Simulation summary

triclinic AlTlZnSeTe3 (P1, triclinic)
functional: DFT (PBEsol)
lowest zone-center optical phonon frequency (negative if imaginary): 47.49 cm^-1

Cu5ZnSe (P4/mmm)
functional: SevenNet-l3i5 (machine-learned potential)
lowest zone-center optical phonon frequency (negative if imaginary): 77.24 cm^-1

orthorhombic cobalt monoboride (Pnma, orthorhombic), (001) biaxial strain, ε = -0.8%
functional: HSE06 hybrid DFT
lowest zone-center optical phonon frequency (negative if imaginary): 203.4 cm^-1

rhombohedral Al2In3P2Sb3 (R3m, rhombohedral)
functional: N12
lowest zone-center optical phonon frequency (negative if imaginary): 27.94 cm^-1

orthorhombic Ga5AlP4Bi2 (Pmm2, orthorhombic)
functional: r2SCAN meta-GGA
lowest zone-center optical phonon frequency (negative if imaginary): 36.47 cm^-1
directionally averaged lattice thermal conductivity κL at room temperature: 11.37 W m-1 K-1
lattice thermal conductivity (κxx + κyy + κzz)/3 at room temperature with one isotope per element: 11.47 W m-1 K-1

WPt8 (I4/mmm)
functional: PET-OMat-S (machine-learned potential)
lowest zone-center optical phonon frequency (negative if imaginary): 85.71 cm^-1

orthorhombic hafnium(IV) oxide (Pca2_1, orthorhombic)
functional: DFT (PBEsol)
lowest zone-center optical phonon frequency (negative if imaginary): 123.2 cm^-1
directionally averaged lattice thermal conductivity κL at room temperature: 11.94 W m-1 K-1
lattice thermal conductivity (κxx + κyy + κzz)/3 at room temperature with one isotope per element: 11.98 W m-1 K-1
expt.: HfO2 (phase not stated): thermal conductivity 1.1 W/(m K) (298 K)

orthorhombic CoIrRuNb (Pmmm, orthorhombic), (001) biaxial strain, ε = +1.6%
functional: MACE-MPA-0 (machine-learned potential)
lowest zone-center optical phonon frequency (negative if imaginary): 99.54 cm^-1

trigonal Ge3Si2C (P3m1, trigonal)
functional: PET-OMat-S (machine-learned potential)
lowest zone-center optical phonon frequency (negative if imaginary): 68.45 cm^-1

HfTiRu2 (Fm-3m), +2.4% biaxial strain in the (001) plane, other dimensions held
functional: r2SCAN meta-GGA
lowest zone-center optical phonon frequency (negative if imaginary): 160.4 cm^-1

half-Heusler MgPtSb (F-43m), +1% biaxial strain in the (110) plane
functional: HSE12s
lowest zone-center optical phonon frequency (negative if imaginary): 132.0 cm^-1

monoclinic Ca2CN2Cl2 (C2/m, monoclinic)
functional: N12
lowest zone-center optical phonon frequency (negative if imaginary): 126.1 cm^-1
mean clamped-ion dielectric constant: 3.237
n∞ (orientational average): 1.799

BAl2N3 (Cc), -1% biaxial strain in the (100) plane
functional: DFT (PBEsol)
lowest zone-center optical phonon frequency (negative if imaginary): 242.7 cm^-1
mean clamped-ion dielectric constant: 4.856
n∞ (orientational average): 2.204

trigonal Bi2Ba3 (P-3m1, trigonal)
functional: SevenNet-0 (machine-learned potential)
lowest zone-center optical phonon frequency (negative if imaginary): 35.94 cm^-1

Sn3CSi2 (Imm2)
functional: DFT (PBEsol)
lowest zone-center optical phonon frequency (negative if imaginary): 18.09 cm^-1

trigonal MgLiTeI (P3m1, trigonal)
functional: DFT (PBEsol)
lowest zone-center optical phonon frequency (negative if imaginary): 36.80 cm^-1
mean clamped-ion dielectric constant: 5.169
n∞ (orientational average): 2.274
double refraction (ne − no): -0.036

cubic GaRhRuZr (F-43m, cubic), applied [110]–[001] shear of +2.25%
functional: DFT (PBEsol)
lowest zone-center optical phonon frequency (negative if imaginary): 173.6 cm^-1

β-cristobalite silicon(IV) oxide (I-42d, tetragonal), (110) biaxial strain, ε = +1.5%
functional: Tersoff (force field)
lowest zone-center optical phonon frequency (negative if imaginary): 138.0 cm^-1

cubic SnTi3 (Pm-3m, cubic), (001) biaxial strain, ε = +1.6%
functional: HSE06 hybrid DFT
lowest zone-center optical phonon frequency (negative if imaginary): 104.9 cm^-1

tetragonal PdMoHf2 (P4/mmm, tetragonal)
functional: DFT-LDA
lowest zone-center optical phonon frequency (negative if imaginary): 80.59 cm^-1

trigonal Mo3TiC2N2 (P-3m1, trigonal)
functional: MACE-MPA-0 (machine-learned potential)
lowest zone-center optical phonon frequency (negative if imaginary): 70.09 cm^-1

Cr3PtN (Pm-3m)
functional: HSE06 hybrid DFT
remark: not the ground state; doubtful
lowest zone-center optical phonon frequency (negative if imaginary): 100.6 cm^-1

tetragonal Ga3PAs2 (I-4m2, tetragonal), (001) biaxial strain, ε = +2.4%
functional: DFT (PBEsol)
lowest zone-center optical phonon frequency (negative if imaginary): 73.87 cm^-1
directionally averaged lattice thermal conductivity κL at room temperature: 27.94 W m-1 K-1
phonon thermal conductivity perpendicular to the c-axis at room temperature: 31.07 W m-1 K-1
lattice thermal conductivity (κxx + κyy + κzz)/3 at room temperature with one isotope per element: 28.45 W m-1 K-1

trigonal AlHgRbF6 (P312, trigonal)
functional: HSE06 hybrid DFT
lowest zone-center optical phonon frequency (negative if imaginary): 50.40 cm^-1

Cd4SSe2Te (I-42m)
functional: DFT (PBEsol)
lowest zone-center optical phonon frequency (negative if imaginary): 40.35 cm^-1

rhombohedral Rh3La2Ge (R-3m, rhombohedral), (0001) biaxial strain, ε = -3%
functional: DFT (PBEsol)
lowest zone-center optical phonon frequency (negative if imaginary): 67.85 cm^-1

MgBeZn2S4 (R3m)
functional: r2SCAN meta-GGA
lowest zone-center optical phonon frequency (negative if imaginary): 58.87 cm^-1

monoclinic RaS2 (C2/c, monoclinic), (001) biaxial strain, ε = +1.6%
functional: DFT (PBEsol)
lowest zone-center optical phonon frequency (negative if imaginary): 51.78 cm^-1

cubic SnOsTaLi (F-43m, cubic)
functional: DFT (PBEsol)
lowest zone-center optical phonon frequency (negative if imaginary): 153.0 cm^-1
mean clamped-ion dielectric constant: 21.55
directionally averaged lattice thermal conductivity κL at room temperature: 19.77 W m-1 K-1
lattice thermal conductivity (κxx + κyy + κzz)/3 at room temperature with one isotope per element: 20.57 W m-1 K-1
n∞ (orientational average): 4.642
double refraction (ne − no): 0.000

monoclinic CdK2Br2Cl2 (C2/m, monoclinic)
functional: DFT (PBEsol)
lowest zone-center optical phonon frequency (negative if imaginary): 49.95 cm^-1

orthorhombic germanium(II) telluride, (001) biaxial strain, ε = +2%
functional: rVV10
lowest zone-center optical phonon frequency (negative if imaginary): 21.50 cm^-1

Sr2AlIn3 (Cm)
functional: DFT (PBEsol)
lowest zone-center optical phonon frequency (negative if imaginary): 66.88 cm^-1
λe-ph: 0.293
electronic mean free path at room temperature: 9.963 nm